crystal & symmetry & system & method & result \\
\hline
O8 Ti1 Zr3 & Fmm2 & Y-on-Zr substitution (4-fold site), site fraction 1/6 & DFT (r2SCAN) & lattice constant a 7.089 Å; lattice constant b 7.336 Å; lattice constant c 10.47 Å; mean distance from the doped site to its 4 nearest neighbours 2.249 Å; change in volume per atom 2.230 % \\
Tl5Cl3Br2 & C2/m & (010) surface, 6.6 Å film & DFT (r2SCAN) & calculated smallest direct gap 3.148 eV \\